## beta-MoB2, Cd_Mo, substitution level 1/8
HISS results
density of states within about 0.4 eV of the Fermi level: 0.170 states/eV per atom

## PtCo2Fe9 (space group P4/mmm), neutral v_Fe (next to 4 Co and 10 Fe), periodic cell with 24 atoms
HSE06 results
density of states within about 0.4 eV of the Fermi level: 0.311 states/eV per atom
spin polarisation near the Fermi level: -34.86 %
net spin moment of the cell: 58.52 μB
largest spin moment on one atom: 3.291 μB